| compound | case | theory | remark | result |
|---|---|---|---|---|
| the reaction AlHCl* → AlH* + Cl* on Ru(0001) | - | optB88-vdW//rev-vdW-DF2 | this method puts whole depositions too far uphill | reaction energy with each species adsorbed separately 0.31 eV |
| gaseous Rh(thd)(CO) | name: carbonyl(2,2,6,6-tetramethyl-3,5-heptanedionato)rhodium | ωB97M-V without VV10//ωB97X-D3(BJ) | not checked against measurements | static electronic polarizability (αxx + αyy + αzz)/3 29.2 Å^3 |
| Ga-Zn-O in the amorphous phase (Ga:Zn at. ratio 2:1) | Ga atom (bonded to 4 O; 2.26 Å from the defect) at an O vacancy (charge 0; the missing O was bonded to 3 Ga; nearest metals Ga at 1.4 Å, Ga at 1.6 Å, Ga at 2.3 Å, Ga at 3.4 Å and Zn at 3.4 Å) | HSE06 on r²SCAN geometries | such values missed their lab check; a learned potential made the glass | ⁷¹Ga C_Q 31.0 MHz |
| amorphous SiO2 with 4.1×10¹⁴ OH/cm² | inhibitor layer of aniline (bound by aniline + OH* → C6H6N* + H2O), 1.45 nm² periodic slab model | rev-vdW-DF2//r²SCAN+rVV10 | r2SCAN+rVV10 missed its lab check on layers' densities and losses; one patch of a glass that a learned potential made; the slab has a lower form; this layer may not form | ΔE per molecule added, θ = 0 → 0.7 nm⁻² 0.12 eV; ΔE per molecule added, θ = 0.7 → 1.4 nm⁻² 0.13 eV; ΔE per molecule added, θ = 1.4 → 2.1 nm⁻² 0.13 eV; ΔE per molecule added, θ = 2.1 → 2.8 nm⁻² 0.24 eV |
| isolated neutral Ne–Ru atom pair | lowest electronic state found, relative to the separated-atom limit | scalar-relativistic LDA | not checked against measurements | energy relative to the separated atoms at R = 3 Å -0.033 eV |
| gas-phase ion-pair formation e⁻ + GaCl3(NMe3) → GaCl2(NMe3)⁺ + Cl⁻ + e⁻ | - | B2GP-PLYP-D3(BJ)//ωB97X-D3(BJ) | not checked against measurements | thermodynamic threshold (T = 0 K) 7.31 eV |
| wurtzite AlN with O on 12.5% of the anion sites and compensating vacancies on 4.17% of the cation sites | stress-free, Al46N42O6 cell, single domain | r²SCAN | not checked against measurements | elastic stiffness constant C11 368 GPa; elastic stiffness constant C12 126 GPa; elastic stiffness constant C13 100 GPa; elastic stiffness constant C33 349 GPa; elastic stiffness constant C44 113 GPa |
| Si–Si bond breaking by F⁻ attack on Si(OH)3-SiH3 in water (cluster model for Si) | no further explicit waters, etchant at 1 mol/L, associative path | r²SCAN-D4/SMD//B3LYP-D4 | this method missed its lab check; with so few waters the separated reactants lie too high, so the etchant seems too reactive | Gibbs energy ΔG of the post-reactive complex relative to the reactants at infinite separation (25 °C) -143.5 kJ mol⁻¹ |